Computed values

* ordered Sn0.5Ge0.5C in P-4m2: evGW@r2SCAN computed band-gap energy 1.76 eV
* ordered In0.4Ga0.6As0.6Sb0.4 in Imm2, (1 0 0) slab, 8.5 Å thick layer: LDA E_vac − E_CBM 4.05 eV